[optB86b-vdW] NiTiHfSi3 [Amm2] (remark: doubtful: it includes the strain energy of another functional's geometry): formation energy = -0.51 eV/atom
[PET-OMat-S+D3(BJ) (machine-learned potential)] Li4Si2TeSe4S [Cm]: formation energy = -0.86 eV/atom
[PET-OMat-S (machine-learned potential)] CrPd8 [I4/mmm] (remark: not the ground state): formation energy = -0.06 eV/atom
[PET-OMat-S (machine-learned potential)] ordered Ta0.75Nb0.25S2 [Imm2] (remark: doubtful: it includes the strain energy of another functional's geometry): formation energy = -1.04 eV/atom